amorphous In-Ga oxide (In:Ga = 1:5), Ga atom (neighbours O at 1.84, 1.88 and 1.89 Å; H at 1.58 Å; nearest metal Ga at 2.77 Å; 1.58 Å from the defect) at an O vacancy holding one H (charge 0; as H on metal; the missing O was bonded to 1 In and 2 Ga; nearest metals Ga at 1.8 Å, Ga at 2.0 Å, In at 2.1 Å, Ga at 3.6 Å and Ga at 3.6 Å)
functional: r2SCAN meta-GGA
remark: a learned potential made the glass; it may ionize in a larger cell; this form is never the stable one in HSE06
s-like net spin within the atom's PAW radius: 0.007 electrons
p contribution to the atom's net spin in its projector augmented-wave (PAW) sphere: 0.011 electrons
local d spin magnetization in the PAW sphere: 0.005 electrons

the gas-phase dissociative electron attachment e⁻ + SiMe2Br2 → SiMeBr2⁻ + CH3
functional: B2GP-PLYP-D3(BJ)//ωB97X-D3(BJ)
remark: not checked against measurements
E_th (thermochemical, 0 K): 1.48 eV

reaction in water of the H2PO4⁻ anion with the silicon nitride model compound Si(NH2)3-NHSiH3 to break the Si–N bond, microsolvated by 3 extra waters, 1 mol/L etchant, associative route
functional: B3LYP-D4/C-PCM
remark: this method missed its lab check; probably overstates the barrier, as another protonated group would leave first; ωB97M-V's Si-N barriers are far below those from measured etch rates
increase in Gibbs energy at 25 °C across the pair of points setting the barrier in ωB97M-V: 37.6 kJ/mol

isolated neutral B–Ag atom pair, lowest-lying state found, central collision (b = 0), energy in the centre-of-mass frame
functional: scalar-relativistic CCSD(T)
remark: not checked against measurements
turning-point distance for a collision energy of 1000 eV: 0.388 angstrom
turning-point distance for a collision energy of 3000 eV: 0.2471 angstrom

GeH2⁻ formation from gaseous GeH2(OH2) by electron-induced dipolar dissociation with loss of H2O⁺
functional: PBE0-D3(BJ)//ωB97X-D3(BJ)
remark: not checked against measurements
E_th (thermochemical, 0 K): 11.76 eV

zinc-blende InAs (F-43m), Se on As's site, charge +1, no free-carrier scattering
functional: r2SCAN + T-matrix and Boltzmann transport
remark: this method missed its lab check on dopants that give free carriers; the defect's scattering is probably a little low; the host's gap nearly or wholly closes in this functional
defect concentration at which κ_latt(300 K) is 10% below its defect-free value: 6.6e+19 per cm³

near-interfacial V_O defect with one H atom added, a-HfO2 on a-InGaZnO4, at a depth of 1.0 Å in amorphous InGaZnO4 from interface 1
functional: TASK
remark: one site in one model; a metastable level in HSE06; the passivant doesn't stay bonded at the defect; includes a wider rearrangement of the stack; its depth differs with its charge; the same calculation in HSE06 missed its lab check
Fermi level above the amorphous InGaZnO4 VBM at which charge states +2 and +1 have equal formation energy: 1.32 eV

a-InGaZnO4 at a low density of 5.53 g/cm³, O atom (bonded to 1 Ga and 2 Zn at 1.81 to 1.94 Å), defect-free, melt-quenched sample 4
functional: r2SCAN with semicore states
remark: such values missed their lab check; a learned potential made the glass; the sign means little, as η is near 1
nuclear quadrupole coupling constant C_Q of ¹⁷O: 3.99 MHz

diamond cubic elemental silicon (Fd-3m, #227), Ni_Si, total magnetic moment 0 μB for q = 0 and 1 μB for q = -1
functional: DD-r2SCAN + one-dimensional multiphonon theory with HSE06 coupling
remark: the spin is unsure; the carrier changes its orbital on the way; from an extrapolated curve; such values missed their lab check badly, and real capture can be far faster
direct non-radiative multiphonon capture cross-section for electrons at room temperature, defect initially in charge state 0: 2.3e-20 cm²

bare Cu(111), TaCl5 adsorbed on a full inhibitor layer of butanethiol (bound by BuSH → C4H9S* + ½ H2; 6.1 per nm²), 1.48 nm² cell
functional: transition-state theory on optB88-vdW//r2SCAN+rVV10
remark: not checked against measurements; with estimated vibrations
lg(k_des/s⁻¹), molecular desorption, T = 250 °C: 11.7
lg(k_des/s⁻¹), molecular desorption, T = 400 °C: 12.8

amorphous Si3N4 with 4.3 NH2 and 4.3 NH per nm², reaction [C2H3O2]* + WCl5 → Cl* + [C2H3O2]WCl4 at a full inhibitor layer of acetic acid (bound by AcOH + NH2* → C2H3O2* + NH3; 4.3 per nm²), 1.16 nm² cell
functional: r2SCAN+rVV10
remark: not checked against measurements; its edge-sharing tetrahedra may be unusually reactive; one patch of a glass that a learned potential made; the slab has a lower form
transition-state energy relative to the separated reactants: 0.30 eV
activation energy from the adsorbed state: 1.33 eV
net reaction energy with reactants and products at infinite separation: -0.13 eV

IrH(CO)4 + OH → Ir(CO)4 + H2O TS (abstraction, gas phase), doublet pathway
functional: ωB97X-D3(BJ)
magnitude of ν_imag: 45 1/cm
net Hirshfeld charge on the first reactant moiety: 0.04 e
summed atomic spin populations Σρ_spin of the reactant 1 fragment: 0.10

the gas-phase ion-pair formation e⁻ + ZnEtCl → ZnCl⁻ + C2H5⁺ + e⁻
functional: CCSD(T)//ωB97X-D3(BJ)
remark: not checked against measurements
E_th (thermochemical, 0 K): 9.03 eV

short-circuited metal-insulator-metal stack (metal: W(110), insulator: wurtzite AlN(0001)), 6 cation layers thick, bcc W strained to match the film, abrupt interfaces, single domain
functional: LDA on r2SCAN+rVV10 geometries
remark: not checked against measurements; the film is so thin that its interfaces distort its middle
out-of-plane electric field in the film (negative when opposite to the polarization): 6.6 MV/cm

gamma-TiCu (P4/nmm, #129)
functional: PBEsol + Boltzmann transport
remark: the same calculation in r2SCAN missed its lab check
electron-phonon resistivity at 295 K along [100]: 14.9 μΩ cm
c-axis phonon-limited resistivity at 295 K: 19.7 μΩ cm
phonon-limited electrical resistivity at 295 K, averaged over directions: 16.2 μΩ cm

Ti_W in a-W4N, avg. over sites
functional: RPBE on r2SCAN geometries
remark: not checked against measurements; a learned potential made the glass; other atoms move most in some hops; only 2 sites gave a value; sites were chosen for an easy hop of the host's atom
difference in vacancy-mediated diffusion activation energy from W self-diffusion, taken as barrier difference less vacancy binding energy: -0.78 eV